1. InSiTe3 in C2/m: r²SCAN+rVV10 electron effective mass 0.50 m_e
2. CsGeO6I in P312, no. 149: WC electron effective mass 0.66 m_e